Within HSE06, orthorhombic Ce3AgS6 (Cmc2_1, #36) is found to have a calculated energy gap of 0.2 eV.
Within HSE06, monoclinic ordered CuBr0.5Cl1.5 (C2/m, #12) is found to have a calculated energy gap of 1.9 eV.